DFT results

r²SCAN gives Hf3TaCd2B6 [#156] a net moment of 0.0 μB/atom.
r²SCAN predicts that Li3Cu2Al5S10 [#4] has a net moment of 0.0 μB/atom.
GGA-PBEsol gives Ti16Ga7C8Cl [#187] a net moment of 0.0 μB/atom.
r2SCAN+rVV10 gives CsRbAuTl2In4 [#107] a net moment of 0.0 μB/atom.
r2SCAN+rVV10 gives alpha-indium(I) chloride [#198] a net moment of 0.0 μB/atom.
r2SCAN+rVV10 gives Na2CaBr4 [#139] a net moment of 0.0 μB/atom.
r²SCAN predicts that LaMg2Si2 [#123] has a net moment of 0.0 μB/atom.
r2SCAN+rVV10 gives Ba2N (dibarium nitride) [#164] a net moment of 0.0 μB/atom.
r2SCAN+rVV10 gives RbSc15Te16 [#164] a net moment of 0.0 μB/atom.
r²SCAN predicts that Ti2Nb2C3 [C2/m] has a net moment of 0.0 μB/atom.
HSEsol predicts that In2SeS2 [#109] has a net moment of 0.0 μB/atom.
r²SCAN gives Li2HfN2 [#186] a net moment of 0.0 μB/atom.
r²SCAN predicts that KBaZrTaO6 [#216] has a net moment of 0.0 μB/atom.
HSEsol gives Ba6Bi5AuCl30 [#2] a net moment of 0.0 μB/atom.
r²SCAN predicts that Sc2Sn3Bi [#141] has a net moment of 0.0 μB/atom.
In experiments on NiMnO3 (R-3), the saturation moment per atom is 0.088 μB (298 K, room temperature, not ground state). HSE predicts that NiMnO3 [Ibca] has a net moment of 0.2 μB/atom.